{"formula": "HfTiMoRh", "sg": "P4mm", "xc": "r2SCAN", "dip position in the reflection spectrum [nm]": 390, "reflectivity at the dip [%]": 48}
{"formula": "half-Heusler MnCoSb", "xc": "r2SCAN", "interband contribution to ε2 at 0.5 eV": 17, "interband contribution to ε2 at 0.75 eV": 16, "interband contribution to ε2 at 1 eV": 14, "interband contribution to ε2 at 1.25 eV": 16, "interband contribution to ε2 at 1.5 eV": 13, "interband contribution to ε2 at 2 eV": 17}
{"formula": "YPt2In7", "sg": "No. 139", "xc": "r2SCAN", "Vzz(Y) [×10²¹ V/m²]": 0.16, "Y quadrupolar asymmetry parameter ηQ": 0.00}
{"formula": "VFe4Ir15", "sg": "No. 123", "xc": "r2SCAN", "D(EF) with spin-orbit interaction [per eV per atom]": 0.88, "cohesive energy including spin-orbit coupling [eV per atom]": 6.13}